The complex formed by a boron monovacancy and hydrogen in an interstitial position (V$_{B}$–H$_{i}$) in c-boron nitride (charge -2, atom: B with 4 N at 1.48 to 1.61 Å, 2.5 Å from the defect) was studied in HSE06 ΔSCF on r²SCAN geometries (remark: such values missed their lab check, which had only other elements), where its B 1s BE shift vs. pristine crystal equals -1.72 eV.
A B atom (bonded to 3 Cl, and to O of the surface) of intact adsorbed BCl3 on OH-terminated α-cristobalite SiO$_2$(101) bearing 4.9 single Si–OH groups per square nanometer (0.61 nm⁻² coverage) was studied in PBEsol ΔSCF on r²SCAN+rVV10 geometries (remark: not checked against measurements), where its B 1s core-level shift with respect to B bound to 3 Cl atoms in gaseous BCl$_3$ equals -1.05 eV.